| Compound | System | Method | Remark | Result |
|---|---|---|---|---|
| (101)-oriented α-cristobalite SiO2 with 4.9 single surface silanol groups per square nanometer | etch step (*O)3Si(CF3) + H2O(g) → (*O)3Si(OH) + CHF3(g) (H2O replacing CF3), A_cell = 1.63 nm² | HSE06-D3(BJ)//r2SCAN+rVV10 with a CCSD(T) cluster correction | r2SCAN+rVV10 missed its lab check on barriers; a higher saddle may lie on the way | activation energy from the adsorbed state 1.83 eV; ΔETS vs. isolated reactants 1.29 eV; E(TS) − E(adsorbed products) 3.13 eV |
| Si(100)-2×1 surface with one OH and one H per dimer and all OH groups aligned on one side of the row | reaction O-H* + SiH2Cl2 → O-SiH2Cl* + HCl (first ligand exchange), A_cell = 1.18 nm² | HSE06-D3(BJ)//r2SCAN+rVV10 with a ωB97M-V cluster correction | r2SCAN+rVV10 missed its lab check on barriers | activation energy from the adsorbed state 0.50 eV; ΔETS (vs. separated reactants) -0.07 eV; E(TS) − E(adsorbed products) 0.64 eV; overall ΔE‡ including the desorption step (greatest rise from any state to any that follows it) 0.50 eV |